1. PdNiHfMg (space group Cmm2, No. 35): HISS atomic volume 16.5 Å^3/atom